DFT results

* the gas-phase dissociative ionization e⁻ + SiH2(nBu) → SiH(nBu)⁺ + H + 2 e⁻: ωB97M-V//ωB97X-D3(BJ) (remark: not checked against measurements) thermochemical threshold at 0 K 10.29 eV